Formula & Space group & System & Functional & Remark & Result \\
\hline
ordered Ga₀.₅Al₀.₅Te₀.₃₇₅Se₀.₆₂₅ & P3m1, #156 & neutral Te vacancy (V_Te) (site 2 of 3), 48-atom supercell, referenced to the pure elements & HSE06+D3(BJ) & doubtful: it includes the strain energy of another functional's geometry & formation enthalpy 2.43 eV \\
BaCuSbSe3 & P21/m & (010) surface, 8.2 Å film & hybrid DFT (HSE06) & - & E_vac − E_CBM 2.83 eV \\